DFT results

TaNbO<sub>5</sub> (P4/nmm) was studied in DFT (PBEsol), where its volume per atom equals 14.1 Å³ per atom.
Ti4InAg5Al6 (Fmmm) was studied in DFT (r2SCAN), where its calculated density equals 6.313 g/cc, its nearest-neighbor distance averaged over all atoms equals 2.789 Å, its lattice parameter a equals 8.177 Å, its cell length b equals 8.307 Å, its unit-cell parameter c equals 15.61 Å and its mean bond length at the Ag site for 12-fold coordination equals 2.869 Å.